DFT results

[GGA-PBEsol] Co (cobalt) [Fm-3m], In_Co defect: local moment on the solute = -0.1 μB, change in the total moment from the defect = -3.4 μB
[GGA-PBEsol] Ni [Fm-3m], interstitial N, in the lowest form on its migration path: local moment on the solute = 0.0 μB, change in the total moment from the defect = -3.2 μB